{"compound": "o-HfO₂", "space_group": "Pca2₁, #29", "system": "complex of lanthanum on the hafnium site and silicon on the hafnium site, in its lowest form at each charge", "method": "DD-r2SCAN", "remark": "not checked against measurements", "relaxation volume (charge -1, Fermi level at the valence band top) [Å³]": 15.8, "relaxation volume (charge -1, Fermi level at the conduction band bottom) [Å³]": 14.0, "slope of the formation energy with tensile biaxial strain in the (001) plane (charge -1, Fermi level at the valence band top) [meV/%]": -345, "slope of the formation energy with tensile strain under uniaxial stress along [100] (charge -1, Fermi level at the valence band top) [meV/%]": -122}
{"compound": "cubic CaF₂", "system": "complex of oxygen on the fluorine site and oxygen on the fluorine site, charge 0, D2h symmetry", "method": "RPBE at r2SCAN's lattice", "bond length O-O (at the defect) [Å]": 1.540}
{"compound": "surface reaction between Al(CH₃)₃* and RuF₅* giving Al(CH₃)₃F* and RuF₄* on ruthenium (0001)", "method": "harmonic transition-state theory on RPBE//rev-vdW-DF2", "remark": "a lower path, on which other bonds change too, may exist; the barrier may be far too high, as the top wasn't joined to the reactant; no saddle, as the path falls straight to the products; further bonds break past the saddle", "log10 of the forward rate constant in s⁻¹ (200 °C, per site at unit coverages)": 5.0, "log10 of the forward rate constant in s⁻¹ (300 °C, per site at unit coverages)": 6.3, "log10 of the forward rate constant in s⁻¹ (400 °C, per site at unit coverages)": 7.3}
{"compound": "TaF₄(ads) on TaSi₂(10-12) with Si termination and a precoverage of 15.7 Si/nm²", "system": "1.53 nm² cell", "method": "optB88-vdW//rev-vdW-DF2", "remark": "the same calculation in rev-vdW-DF2 missed its lab check on clean surfaces; the surface itself rearranges; the layer rearranges into a lower form than its reference; the layer is metastable; the clean surface was searched harder than the layer", "change in adsorption energy from the clean surface (positive if weaker) [eV]": 0.50}
{"compound": "amorphous GeS2", "system": "reaction S-S + HBr → S-Br + H-S of one molecule with one S-S bond, at one 2.06 Å bond picked as typical, with the attacked S bonded to 1 S and 1 Ge, and the leaving S to 1 S and 1 Ge at an angle of 102° to the bond", "method": "r2SCAN+rVV10", "remark": "this method missed its lab check on reaction energies; a learned potential made the glass", "reaction energy (from the free gas and the empty glass, negative if favourable) [eV]": 0.29}
{"compound": "NH₂/NH-terminated β-Si₃N₄(0001) with 6.0 NH₂ nm⁻² and 6.0 NH nm⁻²", "system": "N atom (in a molecule with no bond to the surface; bonded to 2 C and Zr; accepting an H bond from N; one of 4 alike) of intact adsorbed Zr(NEtMe)4, coverage 0.67 per nm²", "method": "PBEsol ΔSCF on r2SCAN+rVV10 geometries", "remark": "not checked against measurements", "core-level N 1s binding-energy shift (relative to N bonded to 2 C and Zr in gaseous Zr(NEtMe)4) [eV]": -0.67}
{"compound": "InN (P63mc) with Si on 6.25% of the In sites (2.0×10²¹ cm⁻³)", "system": "periodic array of neutral dopants, at the undoped r2SCAN lattice, no spin-orbit coupling", "method": "TASK on r2SCAN geometries", "remark": "not checked against measurements", "dopant scattering potential for electrons (rms matrix element times cell volume, between states 0.55 Å⁻¹ apart and 1.44 eV from the band edge) [eV Å³]": 36}
{"compound": "Si(100)-(2×1) with every dimer capped by one OH and one H, the OH groups aligned on one side of the row", "system": "Cl atom (bonded to Nb; Cl-Nb 2.33 Å; one of 4 alike) of intact adsorbed NbCl5, coverage 0.85 per nm²", "method": "r2SCAN ΔSCF on r2SCAN+rVV10 geometries", "remark": "its lab check passed, but had no case like this; the surface is metastable, as it has a lower form; less sure, as electrons probably drifted into a level that the hole pulls down", "core-level Cl 2p3/2 binding energy (from the vacuum level of the adsorbate-free surface, calibrated to one measured line) [eV]": 203.34}